DFT results

A Ga atom (bonded to 4 O; 3.33 Å from the defect) at interstitial H (charge -1; as a hydroxyl; nearest metals Zn at 2.4 Å, Zn at 2.5 Å, Zn at 2.6 Å, In at 3.1 Å and Ga at 3.3 Å) in reduced-density amorphous InGaZnO4 (ρ = 5.24 g cm⁻³) was studied in LAK on r²SCAN geometries (remark: such values missed their lab check; a learned potential made the glass; metals trap two of the electrons, and in HSE06 such forms are almost never as stable as charge +1; includes a lasting rearrangement of the glass; the sign means little, as η is near 1), where its C_Q(⁷¹Ga) equals -14.1 MHz.
Within DFT-PBEsol, the point defect Ge_{Zn} in wurtzite ZnO (net charge +2 e) is found to have a shortest Ge–O distance around Ge (×4) of 1.82 Å and a stretching force constant between germanium and each of its 4 nearest oxygen atoms of 15.9 eV/Å².
one Ga atom on a free-standing h-BN monolayer with a four-atom vacancy (one B atom plus its three nearest neighbors removed) was studied in RPBE on r²SCAN+rVV10 geometries (remark: the same calculation in r2SCAN+rVV10 missed its lab check; the top is a crossing of two electronic states), where its E_TS (through-sheet penetration, free atom = 0) equals 2.15 eV and its E_TS for penetration vs. adatom on the pristine sheet equals 2.07 eV.
Li on Ti's site in rutile TiO2 [P42/mnm] was studied in DFT (r2SCAN), where its no. of unpaired e⁻ (charge +1) equals 0.0, its no. of unpaired e⁻ (charge 0) equals 1, its no. of unpaired e⁻ (charge -1) equals 0.0 and its no. of unpaired e⁻ (charge -3) equals 0.0.
Within r²SCAN ΔSCF on r²SCAN+rVV10 geometries, an O atom (in C5MoO5; bonded to C; accepting an H bond from O; one of 4 alike) of the adsorbed product of the step Mo(CO)6 → Mo(CO)5* + CO on low-cristobalite SiO2 (101) facet terminated by single silanols at 4.9/nm² (adsorbed at a surface density of 0.61 × 10¹⁴ per cm²) (remark: not checked against measurements; the product may have lower forms) is found to have a core-level O 1s binding-energy shift (relative to O bonded to C in gaseous hexacarbonylmolybdenum) of -1.04 eV, an initial-state part of the O 1s shift (relative to O bonded to C in gaseous hexacarbonylmolybdenum) of -0.38 eV and a final-state (screening) part of the O 1s shift (relative to O bonded to C in gaseous hexacarbonylmolybdenum) of -0.66 eV.
Within DFT (r2SCAN), the point defect H_{i} in 4H-SiC [P63mc] (total magnetic moment 0 μB for q = +1 and 1 μB for q = 0) (remark: a lower electronic state was found; one charge is never the lowest (negative U); from an extrapolated curve; such values missed their lab check) is found to have a Franck–Condon relaxation energy in charge state 0 after a vertical transition from charge state +1 of 1.38 eV.
the transition state in the aqueous cleavage of the Si-Si bond of SiH(SiH3)(OH)-SiH3 (a cluster model of silicon) by H3PO4 (3 further explicit waters, etchant at 1 mol/L, direct path with no adduct; at this point: Si-O forms, Si-Si breaks and 2 H transfers) was studied in ωB97M-V/SMD//B3LYP-D4, where its Wiberg index of the scissile Si–Si bond to the leaving group equals 0.14, its IAO atomic charge at the Si centre equals 1.17 e, its leaving Si atom charge (IAO) equals -0.26 e and its Wiberg bond order of the Si–O bond being formed equals 0.64.
CH3N on Al/Ir-terminated IrAl(110) was studied in rev-vdW-DF2, where its d_min(N–Al), adsorbate N to surface Al equals 1.85 Å, its d_min(N–Ir), adsorbate N to surface Ir equals 2.12 Å, its d_C–H of the adsorbed species equals 1.10 Å and its d_C–N of the adsorbed species equals 1.46 Å.
Within B2GP-PLYP-D3(BJ)//ωB97X-D3(BJ), the gas-phase dissociative electron attachment e⁻ + CF3CH2CHF2 → CHF2CH2⁻ (as loosely held pieces) + CF3 (parent molecule: 1,1,1,3,3-pentafluoropropane) (remark: not checked against measurements) is found to have a thermochemical threshold at 0 K of 2.22 eV.
Within optB88-vdW//rev-vdW-DF2, the Langmuir–Hinshelwood step cyclo[CH(O)CHCHCHCHCH](a) + O(a) → cyclo[CCHCH(O)CHCHCH](a) + OH(a) over Ir(111) (remark: not checked against measurements) is found to have a reaction energy relative to isolated adsorbed species, without coadsorbate interactions of 0.85 eV.
The (As_{N}–Vac_{Ga}) defect complex in wurtzite GaN [P63mc] (total magnetic moment 0 μB for q = -1 and 1 μB for q = -2) was studied in DD-r²SCAN (remark: the same atoms are lower as another defect; a lower electronic state was found; one charge is never the lowest (negative U); such barriers missed their lab check, and real ones can be far lower), where its classical e⁻ capture barrier (CCD curve crossing, q_initial = -1) equals 0.08 eV, its Marcus barrier height for electron trapping at the defect with charge -1 equals 0.12 eV and its Marcus barrier for valence-band hole capture by the -2 charge state equals 1.58 eV.
a Ga dangling bond (backed by three N) near the interface of Al2O3 on Al0.25Ga0.75N(0001) (0.8 Å into the Al0.25Ga0.75N from interface 1, the Ga face, (0001), of Al0.25Ga0.75N against Al2O3) was studied in TASK (remark: one site in one model; shallow levels aren't counted), where its stable charge state at the VBM of Al0.25Ga0.75N equals 1 e and its charge state with the lowest formation energy for E_F at the CBM of Al0.25Ga0.75N equals -1 e.
Within LAK on r²SCAN geometries, an H atom (neighbours Zn at 1.66 Å (which has 3 O), Zn at 1.67 Å (3 O); nearest O at 2.57 and 2.63 Å) at interstitial H (charge -1; as H on metal; nearest metals Zn at 1.7 Å, Zn at 1.7 Å, Ga at 2.8 Å, Ga at 3.0 Å and Ga at 3.4 Å) in amorphous In-Ga-Zn-O (In:Ga:Zn = 1:3:2) (remark: such values missed their lab check, which had only other elements; a learned potential made the glass; usually not the lowest form at this charge) is found to have an electric quadrupole coupling constant C_Q of the ²H nucleus of 0.076 MHz and an asymmetry parameter η of the electric field gradient tensor of 0.19.
gaseous CH3F (p = 10 Pa, p(N2) = 100 Pa) was studied in unimolecular rate theory on CCSD(T)//PBE0-D3(BJ) (remark: the same calculation in ωB97M-V missed its lab check on main-group rates), where its log10(k_tot/s⁻¹) for one-step unimolecular decomposition at 100 °C equals -43.5, its log10(k_tot/s⁻¹) for one-step unimolecular decomposition at 200 °C equals -31.6, its log10(k_tot/s⁻¹) for one-step unimolecular decomposition at 300 °C equals -23.9 and its log10(k_tot/s⁻¹) for one-step unimolecular decomposition at 400 °C equals -18.5.
Within ωB97X-D3(BJ), gaseous Ir(C4H6)⁺ (singlet, cation of: (butadiene)iridium) is found to have a shortest Ir–C bond length (central atom to ligand) of 2.060 Å and a longest centre–ligand distance r_max(Ir–C) of 2.074 Å.
The (S_{Si}–O_{i}) defect complex in Si-I (charge 0, Cs symmetry, atom: the defect's O, with 2 Si as neighbours) was studied in DFT (r2SCAN), where its ω_E (stiffest axis, all other atoms clamped) equals 829 cm^-1, its Einstein wavenumber along the intermediate principal axis (all other atoms fixed) equals 300 cm^-1 and its Einstein wavenumber along the softest principal axis (all other atoms fixed) equals 184 cm^-1.
Within DFT (r2SCAN), interstitial H (charge 0; as H on metal; nearest metals Zn at 1.7 Å, Zn at 1.9 Å, In at 2.7 Å, Ga at 3.1 Å and In at 3.3 Å) in amorphous In-Ga-Zn-O (In:Ga:Zn = 3:1:2) (remark: not checked against measurements; a learned potential made the glass; the structure isn't a minimum in HSE06; this form is never the stable one in HSE06) is found to have a standard deviation of the complete electron paramagnetic resonance line shape from hyperfine coupling to indium, gallium and hydrogen nuclei of 16.0 mT, a square root of the second central moment of the full EPR spectrum due to In, Ga and H hyperfine interactions without the nucleus contributing most of 6.2 mT and a spin participation ratio (as a fraction of a cell of about 170 atoms) of 0.037.
Within r²SCAN+rVV10, the SnS-type GeS monolayer (-2% uniaxial zigzag strain, no in-plane Poisson relaxation, optimization started from the polar phase) (remark: not checked against measurements) is found to have an absolute Γ-point VBM position (referenced to the vacuum above) of -5.326 eV and a conduction band minimum at Γ relative to the top vacuum level of -3.465 eV.
Within PBE0-D3(BJ)//ωB97X-D3(BJ), the gas-phase dissociative ionization e⁻ + guan → CH3CHNC(N(CH3)2)NCH(CH3)2⁺ + CH3 + 2 e⁻ (parent molecule: the neutral radical of the N,N'-diisopropyl-2-dimethylamidoguanidinato ligand) (remark: not checked against measurements) is found to have a thermochemical threshold at 0 K of 8.10 eV.
Within transition-state theory on r²SCAN+rVV10, the reaction Hf(NMe2)4 → Hf(NMe2)3* + NMe2* (Hf(NMe2)4 = tetrakis(dimethylamido)hafnium) at a full inhibitor layer of pyrrole (bound by pyrrole → C4H4N* + ½ H2; 4.7 per nm²) on bare W(110) (1.48 nm² cell, gas at 10 Pa) (remark: not checked against measurements; from a constrained structure, not a true saddle; the final products' energy is unknown; with estimated vibrations) is found to have a log10 of the net rate per site in s⁻¹ at 150 °C, ignoring competing reactions of -54.0, a log10 of the net rate per site in s⁻¹ at 250 °C, ignoring competing reactions of -45.0 and a log10 of the net rate per site in s⁻¹ at 350 °C, ignoring competing reactions of -38.9.
Within DFT (LDA), a CuInP2S6-type monolayer of CuInP2S6 at the transition state of uniform reversal with its dipole opposite to the polar form's (the polar form is taken with its dipole pointing up, in an applied vertical field D/ε0, positive upward, atoms held fixed) (remark: not checked against measurements) is found to have an energy relative to its polar form at -2 V/nm of 201.13 meV per 10-atom cell, an energy relative to its polar form at -1 V/nm of 207.70 meV per 10-atom cell, an energy relative to its polar form at -0.4 V/nm of 211.72 meV per 10-atom cell, an energy relative to its polar form at 0 V/nm of 214.43 meV per 10-atom cell, an energy relative to its polar form at 0.4 V/nm of 217.17 meV per 10-atom cell and an energy relative to its polar form at 1 V/nm of 221.33 meV per 10-atom cell.
aqueous [CeF4(OH)(H2O)]²⁻ (octahedral, doublet) was studied in B3LYP-D4/C-PCM with no outer waters, where its shortest cerium–fluorine bond length equals 2.281 Å, its maximum bond length r_max(Ce–F) equals 2.316 Å, its Ce–OH bond length equals 2.332 Å and its bond length R(Ce–OH₂) equals 2.740 Å.
Within r²SCAN+rVV10, the reaction O-H* + Ru(tmm)(CO)3 → O-Ru(CO)3(tmm·H)* (Ru(tmm)(CO)3 = tricarbonyl(trimethylenemethane)ruthenium) at a full inhibitor layer of bis(dimethylamino)dimethylsilane (bound by SiMe2(NMe2)2 + H* → SiC4H12N* + C2H7N; 1.8 per nm²) on amorphous Al2O3 surface bearing 7.2 OH groups per nm² (1.11 nm² of surface per supercell) (remark: not checked against measurements; an unconfirmed saddle; one patch of a glass that a learned potential made; the slab has a lower form) is found to have an apparent barrier (transition state vs. separated reactants) of 0.97 eV, an activation energy from the adsorbed state of 1.52 eV and a change in transition-state energy due to the inhibitor (inhibited − uninhibited, most favorable site on each) of 0.50 eV.
Within DFT (r2SCAN), the point defect O_{i} in RuAl [Pm-3m] (O at its preferred site, with 2 Al and 4 Ru in its coordination shell) is found to have a Bader charge on O of -1.42 e and an oxygen atomic volume V from Bader partitioning of 8.7 Å3.
The etch reaction LaCl3(s) + 2 iPrOH(g) → LaCl(OiPr)2(g) + 2 HCl(g) of bulk LaCl3 crystal [P63/m] was studied in HSE06-D3(BJ)//r²SCAN+rVV10 (remark: only r2SCAN+rVV10 has a lab check's verdict), where its overall reaction energy per removed atom equals 4.69 eV.
Within CCSD(T)//ωB97X-D3(BJ), I⁻ production by DEA to gas-phase HOI with OH as the neutral fragment (remark: not checked against measurements) is found to have a thermochemical threshold at 0 K of -0.93 eV.
anatase-phase TiO2 with 1 Al substituted for Ti and 1 H inserted interstitially in a cell of 8 formula units (most stable of the configurations tested, unstressed) was studied in DFT-PBEsol (remark: the same calculation in r2SCAN+rVV10 missed its lab check; these methods wrongly put other TiO2 phases below rutile), where its E_rel (rutile reference) equals -31.1 meV per formula unit.
gas-phase dissociative attachment (e + Mo(C2H4) → C2H4 + Mo⁻) was studied in r²SCAN-D4//ωB97X-D3(BJ) (remark: not checked against measurements), where its thermochemical threshold at 0 K equals 0.56 eV.
Within DFT-PBEsol, Mo migration by the vacancy mechanism in Al [Fm-3m] (path: the lowest for long-range travel, on Al's site, paired with a vacancy of Al) (remark: this method missed its lab check) is found to have a lowest principal component of the activation elastic dipole tensor, transition state minus the orientation average of the ground state (positive if the crystal expands) of -3.6 eV, an intermediate principal component of the activation elastic dipole, saddle point minus orientation-averaged ground state (positive if it expands the crystal) of 1.0 eV and a largest eigenvalue of ΔP_ij = P_ij(saddle) − ⟨P_ij(ground state)⟩ averaged over orientations (positive for lattice expansion) of 7.0 eV.
Within HISS, interstitial H in amorphous In-Ga-Zn oxide (In:Ga:Zn = 4:1:1) (174-atom sample no. 6) (remark: a learned potential made the glass; the activation energy is too high, to judge by measurements; the highest saddle's energy is only estimated) is found to have an E_m (long-range, from the deepest site), q = +1 of 2.02 eV.
The reaction O-H* + MoCl5 → O-MoCl4* + HCl at a full inhibitor layer of ethanol (bound by EtOH + OH* → C2H5O* + H2O; 5.9 per nm²), less one molecule per cell, on amorphous HfO2 surface bearing 6.7 OH groups per nm² (1.19 nm² of surface per supercell) was studied in r²SCAN+rVV10 (remark: not checked against measurements; from a constrained structure, not a true saddle; one patch of a glass that a learned potential made), where its apparent barrier (transition state vs. separated reactants) equals -0.36 eV and its change in transition-state energy due to the inhibitor (inhibited − uninhibited, most favorable site on each) equals 1.58 eV.
Within r²SCAN + Landauer transport, the Si-terminated fluorite CoSi2(111) / one sheet of graphene / Si-terminated fluorite CoSi2(111) junction (listed from the bottom up, matched at 3:7:3 surface cells, each crystal's close-packed rows turned from the last one's by 11° then 11°, the two leads aligned, taking the sheet's zigzag rows) (remark: this method missed its lab check on sharp joins of pure metals; an idealized interface) is found to have an area-normalized resistance of 27.3 fΩ m², a mean electron reflection probability of 95.8 % and a Landauer–Büttiker conductance per unit area of 0.03507 ×10¹⁵ S/m².